Calculated properties

crystal & system & theory & remark & direct MPE hole capture cross section at 300 K (initial charge -2) [cm²] \\
\hline
m-hafnium oxide & pair made of a H interstitial and an Al substitutional on Hf, spin state with total moment 1 μB for defect charge -1 and 0 μB for defect charge -2, metastable form of the defect at charge -1 & HISS + one-dimensional multiphonon theory with HSE06 coupling & one charge is never the lowest (negative U); it has rearranged away from the named sites; one vibration describes it poorly; the host also self-traps holes; other routes probably dominate; near or past the s-wave limit, so it only shows fast capture; depends on where the coupling is taken; such values missed their lab check badly, and real capture can be far faster & 1.7e-18 \\